{"formula": "hydroxylated monoclinic HfO2(-111), with 2.3 terminal OH and 2.3 bridging OH per nm²", "case": "recoil ejection of OH from the surface, kick along the outward normal to the group OH as a whole, which has 2 O-Hf bonds to the surface and whose O lies 1.22 Å below the highest atom, 1.31 nm² cell at 0 K", "xc": "r²SCAN molecular dynamics", "remark": "not checked against measurements", "estimated residual outward kinetic energy of OH after escape, for a recoil energy of 8.009 eV [eV]": 0.32, "estimated residual outward kinetic energy of OH after escape, for a recoil energy of 9.792 eV [eV]": 2.32}